Computed values

Task: estimate the r2SCAN+D3(BJ)-ATM result for HfMoCN (P3m1).
Answer: mean atomic volume 11.1 Å^3/atom

Task: estimate the PBEsol result for rock-salt ZrC (Fm-3m) (at 12 GPa) (remark: without LO-TO splitting).
Answer: ω$_{max}$(Γ) 482 cm^-1
In the lab, ZrC (Fm-3m) at ambient pressure shows a zone-centre TO phonon of 13 THz, or 434 cm⁻¹ (zone-centre optical mode, TO and LO not distinguished).

Task: estimate the PBEsol result for rock-salt NaBr (under 0.5 GPa).
Answer: unit-cell edge length a 5.873 Å, ρ 3.374 g/cm³, average nearest-neighbor distance ⟨d$_{NN}$⟩ 2.936 Å, smallest first-neighbour distance of bromine 2.936 Å, longest center-to-vertex distance in the Br coordination polyhedron 2.936 Å and relative volume variation -2.158 %
In experiments on NaBr (Fm-3m) at ambient pressure, a = 5.973 Å (299 K, X-ray diffraction) and the density is 3.2 g/cm³ (single crystal, 293 K).

Task: estimate the HSE06 result for NaNCO (R3m).
Answer: theoretical band gap E$_{g}$ 5.99 eV